Calculated properties

When an O atom (bonded to 2 Ga and 1 Zn; 3.64 Å from the defect) at an O vacancy (charge +2; the missing O was bonded to 1 In and 2 Ga; nearest metals Ga at 2.1 Å, In at 2.2 Å, Ga at 2.4 Å, Zn at 3.0 Å and Ga at 3.0 Å) in melt-quenched amorphous InGaZnO4 (quench rate 270 K/ps) is calculated with DFT-r2SCAN (remark: such values missed their lab check; a learned potential made the glass; includes a lasting rearrangement of the glass), the ¹⁷O quadrupolar coupling constant C_Q is 4.99 MHz and the electric field gradient asymmetry parameter is 0.55.